Formula & Symmetry & Functional & Result \\
\hline
Nb$_{2}$Ag & Fmmm & r²SCAN & elastic constant (C44) 42.0 GPa; elastic constant (C55) 77.3 GPa; elastic constant (C66) 53.1 GPa \\
Hf$_{3}$Cu$_{2}$Au & P4mm & r²SCAN & elastic constant (C11) 187 GPa; elastic constant (C12) 109 GPa; elastic constant (C13) 119 GPa; elastic constant (C33) 188 GPa; elastic constant (C44) 67.8 GPa; elastic constant (C66) 70.6 GPa \\